Mg4Bi2O in I4/mmm was studied in SevenNet-0 (machine-learned potential), where its bulk elastic modulus equals 47 GPa.
Ca2Pt2Zn in Immm, orthorhombic was studied in r²SCAN, where its bulk elastic modulus equals 88 GPa.
Within HISS, TiNb15 in Pm-3m, cubic is found to have a bulk elastic modulus of 182 GPa.
Within PET-OMat-S (machine-learned potential), Cu3Se2 in Cmcm, orthorhombic is found to have a bulk elastic modulus of 91 GPa.
Within PET-OMAD-S (machine-learned potential), Nb5Al3C in P63/mcm, hexagonal is found to have a bulk elastic modulus of 146 GPa.
Within PBEsol, CsNa2PO4 in I-42m, tetragonal (same cell size and shape as CsNa2VO4) is found to have a bulk elastic modulus of 35 GPa.
Sc2CoNiZn2 in Pmna was studied in PET-OMat-S (machine-learned potential), where its bulk elastic modulus equals 111 GPa.
GaB2 in P6/mmm, hexagonal was studied in PBEsol, where its bulk elastic modulus equals 164 GPa.
Within MACE-MPA-0 (machine-learned potential), Nb2WRe5 in Imm2, orthorhombic is found to have a bulk elastic modulus of 337 GPa.
Sc3Pd4Zn2 in C2/m was studied in r²SCAN, where its bulk elastic modulus equals 114 GPa.
Ni2CuAl4 in C2/m, monoclinic was studied in PBEsol, where its bulk elastic modulus equals 117 GPa.
Co2Pt2Ni in Imm2, orthorhombic was studied in PET-OMat-S (machine-learned potential), where its bulk elastic modulus equals 202 GPa.
Within MACE-MPA-0 (machine-learned potential), Rh4Ga3Ge in R3, rhombohedral is found to have a bulk elastic modulus of 159 GPa.
Within PET-OMat-S (machine-learned potential), TaCoNi2Si5 in Imm2 is found to have a bulk elastic modulus of 158 GPa.
Within SevenNet-0 (machine-learned potential), La4MnPdN4 in Cmmm, orthorhombic is found to have a bulk elastic modulus of 102 GPa.
Mo3Rh4Ni in Cmm2 was studied in PBEsol, where its bulk elastic modulus equals 275 GPa.
CsBaP in F-43m, cubic was studied in LDA, where its bulk elastic modulus equals 25 GPa.
MgAgAlTe3 in Cm, monoclinic was studied in PET-MAD-S 1.6 (machine-learned potential), where its bulk elastic modulus equals 42 GPa.
Hf3Zr2In3 in Immm, orthorhombic was studied in MACE-MPA-0 (machine-learned potential), where its bulk elastic modulus equals 110 GPa.
Y4SnAsS2 in P2/m was studied in PET-OMAD-S (machine-learned potential), where its bulk elastic modulus equals 76 GPa.
ScS in P63/mmc, hexagonal was studied in PBEsol, where its bulk elastic modulus equals 110 GPa.
Rb2SnBr2I2 in I4/mmm, tetragonal (same cell size and shape as Rb2GeBr2I2) was studied in PBEsol, where its bulk elastic modulus equals 25 GPa.
Cu4ZnSn in P-1, triclinic was studied in PET-OMat-S (machine-learned potential), where its bulk elastic modulus equals 102 GPa.
Within PET-MAD-S 1.6 (machine-learned potential), ScAg2GaS4 in C2 (C2 order) is found to have a bulk elastic modulus of 58 GPa.
TiTaCo4Ag2 in P-4m2 was studied in MACE-MPA-0 (machine-learned potential), where its bulk elastic modulus equals 173 GPa.
GeSn11 in P31m, trigonal was studied in PET-OMAD-S (machine-learned potential), where its bulk elastic modulus equals 41 GPa.
Within SevenNet-0 (machine-learned potential), Co2Pt7 in P-31m, trigonal is found to have a bulk elastic modulus of 192 GPa.
La2CoPtC in P4/mmm, tetragonal (same cell size and shape as La2CoAuC) was studied in MACE-MPA-0 (machine-learned potential), where its bulk elastic modulus equals 85 GPa.
InTaNi2 in P4/mmm was studied in PET-OMat-S (machine-learned potential), where its bulk elastic modulus equals 142 GPa.
Within PET-OMat-S (machine-learned potential), Ta4CoFe3 in P4/mmm, tetragonal is found to have a bulk elastic modulus of 208 GPa.
SnGe2SiO8 in P-4 was studied in MACE-MPA-0 (machine-learned potential), where its bulk elastic modulus equals 28 GPa.
Within PET-OMat-S (machine-learned potential), PbCrF6 in R-3, rhombohedral is found to have a bulk elastic modulus of 9 GPa.